Relaxed structures from a DFT study of the gas-phase oxidative addition Mo(EtCp)2 + NH3 → MoH(EtCp)2(NH2)

They can include metastable forms and fragments. Learned potentials proposed many of the starting structures.

A free molecule (14 C, 21 H, 1 Mo and 1 N atoms, singlet), relaxed in ωB97X-D3(BJ):
37
pbc="F F F"
Mo -0.303 0.35 0.072
C -0.253 -1.183 -3.628
H -0.679 -1.783 -4.447
H -0.12 -1.837 -2.753
H 0.742 -0.841 -3.953
C -1.169 -0.012 -3.284
H -2.166 -0.385 -3.002
H -1.314 0.619 -4.18
C -0.668 0.881 -2.18
C 0.678 1.199 -1.879
H 1.543 0.72 -2.33
C 0.731 2.168 -0.84
H 1.627 2.636 -0.439
C -0.632 2.48 -0.512
H -0.948 3.244 0.193
C -1.493 1.675 -1.319
H -2.581 1.694 -1.334
C 2.314 -0.926 3.191
H 3.093 -1.656 3.458
H 2.103 -0.32 4.087
H 2.728 -0.261 2.416
C 1.067 -1.632 2.673
H 0.668 -2.322 3.438
H 1.326 -2.223 1.78
C -0.04 -0.708 2.268
C -1.235 -1.11 1.613
H -1.494 -2.137 1.362
C -2.071 0.04 1.414
H -3.091 0.036 1.036
C -1.335 1.159 1.897
H -1.7 2.181 1.958
C -0.062 0.698 2.386
H 0.711 1.314 2.841
H -0.933 -0.946 -0.755
N 1.359 -0.872 -0.155
H 2.254 -0.401 -0.18
H 1.343 -1.537 -0.916
